According to HISS, O-site vacancy in a low-density amorphous InGaZnO₄ model (4.75 g/cm³) (168-atom sample no. 2, Fermi level at the conduction band minimum, against ½O2) (remark: a learned potential made the glass; not checked against measurements) has a sum of the lowest formation energy and the long-range migration barrier, charge +2 of 5.75 eV.